{"compound": "tetragonal Pt₂Ni(001) slab", "space_group": "I4/mmm, No. 139", "system": "top layer Pt, then Ni", "method": "r2SCAN meta-GGA", "displacement of surface platinum atoms away from the middle of the slab [angstrom]": -0.01}
{"compound": "Ba10Al3Ge7", "space_group": "P63/mcm", "system": "(10-11) surface, ending in AlGe over Ba", "method": "r2SCAN meta-GGA", "displacement of surface aluminum atoms away from the middle of the slab [angstrom]": -0.83, "displacement of surface germanium atoms away from the middle of the slab [angstrom]": -0.59}
{"compound": "hexagonal LaBr3", "space_group": "P63/m", "system": "(10-10) surface, ending in Br over Br and La", "method": "r²SCAN+rVV10", "displacement of surface bromine atoms away from the middle of the slab [angstrom]": 0.02}
{"compound": "hexagonal Al₂Fe₆B(101̄0) slab", "space_group": "P6̄2m, No. 189", "system": "top layer Fe, then Al", "method": "r2SCAN meta-GGA", "displacement of surface iron atoms away from the middle of the slab [angstrom]": -0.10}
{"compound": "monoclinic hafnia(001) slab", "system": "top layer O, then O and Hf", "method": "r2SCAN meta-GGA", "displacement of surface oxygen atoms away from the middle of the slab [angstrom]": -0.13}
{"compound": "hexagonal CoNa₆S₄(112̄0) slab", "space_group": "P6₃mc, No. 186", "system": "top layer Na (out of NaS), then S (out of NaS), Na, Na₂CoS₂, Na, NaS, NaS and Na", "method": "r2SCAN meta-GGA", "displacement of surface sodium atoms away from the middle of the slab [angstrom]": -0.10}
{"compound": "Nb5Sb4", "space_group": "I4/m", "system": "(110) surface, ending in Sb over Nb", "method": "r2SCAN meta-GGA", "displacement of surface antimony atoms away from the middle of the slab [angstrom]": 0.02}
{"compound": "orthorhombic CoW₃B₃(100) slab", "space_group": "Cmcm, No. 63", "system": "top layer CoW3B3, then CoW3B3", "method": "r2SCAN meta-GGA", "displacement of surface tungsten atoms away from the middle of the slab [angstrom]": -0.12, "displacement of surface cobalt atoms away from the middle of the slab [angstrom]": -0.03, "displacement of surface boron atoms away from the middle of the slab [angstrom]": -0.08}
{"compound": "rock-salt silver(I) chloride(100) slab", "system": "top layer AgCl, then AgCl", "method": "r2SCAN meta-GGA", "displacement of surface silver atoms away from the middle of the slab [angstrom]": -0.06, "displacement of surface chlorine atoms away from the middle of the slab [angstrom]": 0.12}
{"compound": "hexagonal SnCuY₃S₇(101̄0) slab", "space_group": "P6₃, No. 173", "system": "top layer half a plane of Cu, then S", "method": "r2SCAN meta-GGA", "displacement of surface copper atoms away from the middle of the slab [angstrom]": -0.80}
{"compound": "cubic tricopper silicide(110) slab", "space_group": "Pm3̄m, No. 221", "system": "top layer half a plane of CuSi, then 2 Cu", "method": "r2SCAN meta-GGA", "displacement of surface copper atoms away from the middle of the slab [angstrom]": -0.11, "displacement of surface silicon atoms away from the middle of the slab [angstrom]": -0.20}
{"compound": "trigonal Ni₂SrF₆(101̄1) slab", "space_group": "P3̄1m, No. 162", "system": "top layer F, then F and Ni", "method": "r²SCAN+U", "displacement of surface fluorine atoms away from the middle of the slab [angstrom]": -0.04}
{"compound": "tetragonal NiCaGe(101) slab", "space_group": "P4/nmm, No. 129", "system": "top layer Ge, then Ni", "method": "r2SCAN meta-GGA", "displacement of surface germanium atoms away from the middle of the slab [angstrom]": -0.10}
{"compound": "CaFe2O4-type La₂BaO₄(001) slab", "system": "top layer O, then O and Ba", "method": "r2SCAN meta-GGA", "displacement of surface oxygen atoms away from the middle of the slab [angstrom]": -0.31}
{"compound": "hexagonal Ir₂YBa₃O₉(101̄0) slab", "system": "top layer half a plane of Ba₂Y₂, then O", "method": "r2SCAN meta-GGA", "displacement of surface barium atoms away from the middle of the slab [angstrom]": -0.30, "displacement of surface yttrium atoms away from the middle of the slab [angstrom]": -0.15}
{"compound": "orthorhombic ZnDyCsSe₃(011) slab", "space_group": "Cmcm, No. 63", "system": "top layer Zn, then Se, Se, Se and Cs", "method": "r²SCAN+rVV10", "displacement of surface zinc atoms away from the middle of the slab [angstrom]": -0.35}